compound	system	method	remark	IR intensity per cell with the field normal to the surface [km/mol]
α-cristobalite SiO2(101) with 4.9 single silanols per nm²	band of the rock of CH3 bonded to Si (mixed with the antisymmetric Si-C stretch of CH3 bonded to Si; the 3rd highest in wavenumber of 3 such; 2 modes per cell) at the reacting site before the step O-SiMe3* + MoO2Cl2 → O-MoO2Cl* + SiMe3Cl (earlier: SiMe3(NMe2) binds at O-H and loses NMe2 as HNMe2), 1.6 nm² cell	DFT (PBEsol)	not checked against measurements; less sure, as it couples to atoms that were held	0.1